Calculated properties

ZnCu2Br2I2 (space group P1, No. 1) / HSE06 / lowest optical phonon at the zone centre (negative if imaginary): 48.80 cm⁻¹
Ta3Ca2O8 (space group C2/m, No. 12) / MACE-MPA-0 (machine-learned potential) / lowest optical phonon at the zone centre (negative if imaginary): -44.38 cm⁻¹
In3AuSb2Te2 (space group P-4m2, No. 115) / r2SCAN / lowest optical phonon at the zone centre (negative if imaginary): 17.86 cm⁻¹
HgAu4Hf (space group C2/m, No. 12) / r2SCAN (remark: doubtful: it relaxed to a cell whose proportions differ from the given one's by over 8%) / lowest optical phonon at the zone centre (negative if imaginary): 57.32 cm⁻¹
AlCoTa (space group P-62m, No. 189) / SevenNet-l3i5 (machine-learned potential) / lowest optical phonon at the zone centre (negative if imaginary): 87.07 cm⁻¹
rosiaite-type NiSb2O6 (space group P-31m) / PET-OMat-S (machine-learned potential) / lowest optical phonon at the zone centre (negative if imaginary): 117.2 cm⁻¹
PdLi2Sr (space group Cmcm, No. 63) / HSE06 / lowest optical phonon at the zone centre (negative if imaginary): 44.92 cm⁻¹
BiTh (space group R-3m, No. 166), +2% uniaxial strain along [0001] / PBEsol / lowest optical phonon at the zone centre (negative if imaginary): 44.96 cm⁻¹
C2H2N2S (space group Pnma, No. 62), at 4 GPa / rVV10 / lowest optical phonon at the zone centre (negative if imaginary): 25.59 cm⁻¹
Ga4AlBN6 (space group R3) / PBEsol / lowest optical phonon at the zone centre (negative if imaginary): 160.1 cm⁻¹ / mean electronic relative permittivity: 5.536 / long-wavelength refractive index (mean over directions): 2.353 / birefringence (extraordinary less ordinary index): 0.066
Co2PdCuO4 (space group P2/m, No. 10) / SevenNet-l3i5 (machine-learned potential) / lowest optical phonon at the zone centre (negative if imaginary): -46.91 cm⁻¹
AlPt2Ti (space group P4/mmm, No. 123), -1% biaxial strain in the (001) plane / rev-vdW-DF2 / lowest optical phonon at the zone centre (negative if imaginary): 77.09 cm⁻¹
In3Zn3Ir4 (space group P2/m, No. 10) / PBEsol / lowest optical phonon at the zone centre (negative if imaginary): 58.73 cm⁻¹
AlB2-type TaB2, +1.2% uniaxial strain along [11-20] / PBEsol / lowest optical phonon at the zone centre (negative if imaginary): 395.8 cm⁻¹
ZnCo2RhSc4 (space group R-3m, No. 166) / PET-OMat-S (machine-learned potential) / lowest optical phonon at the zone centre (negative if imaginary): 91.60 cm⁻¹
GaAg2Mg6 (space group P-3m1, No. 164) / PET-MAD-S 1.6 (machine-learned potential) / lowest optical phonon at the zone centre (negative if imaginary): 35.36 cm⁻¹
Al8PtAgGd2Ge4 (space group C2/m, No. 12) / SevenNet-l3i5 (machine-learned potential) / lowest optical phonon at the zone centre (negative if imaginary): 41.80 cm⁻¹
Au2Mo (space group P6/mmm, No. 191) / EAM (force field) / lowest optical phonon at the zone centre (negative if imaginary): 11.21 cm⁻¹
MoP (space group P63/mmc, No. 194), -1% biaxial strain in the (0001) plane / LDA / lowest optical phonon at the zone centre (negative if imaginary): 180.5 cm⁻¹
Ga3Ni2Ti3 (space group P-62m, No. 189) / MACE-MPA-0 (machine-learned potential) / lowest optical phonon at the zone centre (negative if imaginary): 113.4 cm⁻¹
Ga5IrU (space group P4/mmm, No. 123) / PBEsol / lowest optical phonon at the zone centre (negative if imaginary): 102.6 cm⁻¹
Ru4W (space group I4/m, No. 87) / SevenNet-l3i5 (machine-learned potential) / lowest optical phonon at the zone centre (negative if imaginary): 87.11 cm⁻¹
La2TiZnSb2O2 (space group P-4m2) / PBEsol / lowest optical phonon at the zone centre (negative if imaginary): 65.70 cm⁻¹
Co3Fe2Mn (space group C2/m, No. 12) / PBEsol / lowest optical phonon at the zone centre (negative if imaginary): 165.3 cm⁻¹
Y2Ba2O5 (space group C2/m, No. 12) / MACE-MPA-0 (machine-learned potential) / lowest optical phonon at the zone centre (negative if imaginary): 80.54 cm⁻¹
Al2Ir3Nb (space group P4/mmm, No. 123) / SG4 / lowest optical phonon at the zone centre (negative if imaginary): 95.99 cm⁻¹
BaPtPb3 (space group I4mm) / PBEsol / lowest optical phonon at the zone centre (negative if imaginary): 38.98 cm⁻¹
SnC2Si13 (space group P-42m, No. 111) / PBEsol / lowest optical phonon at the zone centre (negative if imaginary): 80.53 cm⁻¹
Pb3C (space group Cmme, No. 67) / HSE06 / lowest optical phonon at the zone centre (negative if imaginary): -69.24 cm⁻¹
Sn4Au3 (space group R-3m, No. 166) / PBEsol / lowest optical phonon at the zone centre (negative if imaginary): 31.85 cm⁻¹
Sn2Pb3MgTe6 (space group P3m1, No. 156) / PET-OMat-S (machine-learned potential) / lowest optical phonon at the zone centre (negative if imaginary): 22.14 cm⁻¹
ReRbF6 (space group R-3m, No. 166) / SevenNet-l3i5 (machine-learned potential) / lowest optical phonon at the zone centre (negative if imaginary): -32.53 cm⁻¹